Simulation summary

Fe7P (Im-3m, no. 229), transition: Curie | PBE force theorem, mean field | mean-field TC from force-theorem exchange parameters 1548 K